DFT results

At the hybrid DFT (HSE06) level, Bi2PtO4 in C2/c shows a calculated energy band gap of 0.29 eV.
At the hybrid DFT (HSE06) level, cesium copper titanium selenide (Cs2Cu2TiSe4) in P42/mcm, no. 132 shows a calculated energy band gap of 2.25 eV.
According to hybrid DFT (HSE06), calcium selenogallate (CaGa2Se4) in I-4, no. 82 has a calculated energy band gap of 3.24 eV.
According to hybrid DFT (HSE06), cesium strontium trifluoride (CsSrF3) in P4/mbm, no. 127 has a calculated energy band gap of 8.44 eV.
According to r2SCAN+rVV10, Ba3P14 in R32 has a calculated energy band gap of 1.35 eV.
At the hybrid DFT (HSE06) level, fluoborite (Mg3BO3F3) shows a calculated energy band gap of 7.66 eV.
At the hybrid DFT (HSE06) level, diindium triselenide (In2Se3) in P-3m1, no. 164 shows a calculated energy band gap of 0.61 eV. Experimentally, In2Se3 (phase not stated) has a band gap of 1.36 eV.
According to r2SCAN+rVV10, ordered As2Te0.5Se2.5 in P-1, no. 2 has a calculated energy band gap of 1.38 eV. Experiment gives As2Te0.5Se2.5 (alloy, amorphous) an optical gap of 1.13 eV (298 K, photon energy where absorption coefficient is about 8 cm-1, optical transmission).
According to DFT (r2SCAN), K2Li(BH4)(B12H12) in P1 (no spin) has a calculated energy band gap of 5.90 eV.
According to r2SCAN+D4, NO2I in Pmmn, no. 59 has a calculated energy band gap of 1.42 eV.
According to LAK, potassium barium phosphide (KBaP) in P63/mmc, no. 194 has a calculated energy band gap of 1.20 eV.
At the r2SCAN+rVV10 level, caesium thorate (Cs2ThO3) in C2/m, no. 12 shows a calculated energy band gap of 3.41 eV.
At the r2SCAN+rVV10 level, cesium tetrachloroplatinate(II) (Cs2PtCl4) in P4/mmm, no. 123 shows a calculated energy band gap of 2.35 eV.
According to DFT (r2SCAN), zirconium molybdenum antimonide (ZrMoSb4) in Cm, no. 8 has a calculated energy band gap of 0.00 eV.
At the hybrid DFT (HSE06) level, Si2O3F2 in Fdd2, no. 43 shows a calculated energy band gap of 7.88 eV.
According to r2SCANh, Al2Li2SiTe6 in Cc, no. 9 has a calculated energy band gap of 1.62 eV.
At the DFT (PBEsol) level, LiCo2H2 in P-3m1 shows a calculated energy band gap of 0.00 eV.
At the hybrid DFT (HSE06) level, RbBeP in Pnma shows a calculated energy band gap of 2.78 eV.
According to DD-r2SCANH with spin-orbit coupling, Au3SBr in Pmma, no. 51 has a calculated energy band gap of 2.10 eV.
According to DFT (PBE), NaCeTi2O6 in Pmc21 has a calculated energy band gap of 0.00 eV.
At the r2SCAN+rVV10 level, Ca4P2Te in R-3m shows a calculated energy band gap of 1.74 eV.
At the HSE06 with spin-orbit coupling level, cesium gold telluride (CsAu3Te2) in P-3m1, no. 164 shows a calculated energy band gap of 2.31 eV.
According to r2SCAN+U, cesium iron fluoride (Cs3Fe2F9) in P63/mmc, no. 194 has a calculated energy band gap of 3.80 eV.
At the r2SCAN+U level, CoV3O6 in P1 shows a calculated energy band gap of 0.46 eV.